Calculated properties

Within MACE-MPA-0 (machine-learned potential), neutral Liᵢ in Li₈PbO₆ in R-3 (30-atom supercell, elemental reference states) (remark: doubtful) is found to have an E_f of -0.6 eV.